DFT results

Within revTPSS, VW2N3 (P-62c) (remark: doubtful: it includes the strain energy of another functional's geometry) is found to have an energy of mixing from WN and VN in the P-6m2 structure of -75.37 meV/atom.